Simulation summary

Crystal & Space group & Case & Functional & Result \\
\hline
V₄SiC₃ & P6₃/mmc, #194 & (10-10) surface & r²SCAN & work function 4.19 eV \\
CuBe₃GaO₅ & R3m, #160 & - & r²SCAN & energy above competing phases 41 meV/atom; cohesive energy 5.56 eV/atom \\
LiAgGe₂Cl₆ & Pa-3, #205 & window: 120 400 & r²SCAN & scattering efficiency of the strongest Raman line between 120 and 400 cm⁻¹ 311.0 10⁻⁹ per cm and steradian; scattering efficiency of all the Raman lines between 120 and 400 cm⁻¹, longitudinal ones aside 766.2 10⁻⁹ per cm and steradian; share of the strongest Raman line between 120 and 400 cm⁻¹ in the spectrum's area 24 %; highest vibration at Γ, without the longitudinal shift 369 cm⁻¹ \\
cristobalite-type boron arsenate & - & - & HSE & energy of formation -1.76 eV per atom \\